DFT results

Formula, Case, Method, Mean nearest-neighbour distance [Å], out-of-plane distance between the outermost atoms [Å], Shortest interatomic distance between a substituted site and the remainder of the film [Å]
PdAu, "thin (112̄0)-oriented layer, roughly 7 Å in thickness, a {110} face of the cubic parent, outermost palladium substituted with nickel", PBEsol, 2.609, 5.574, 2.458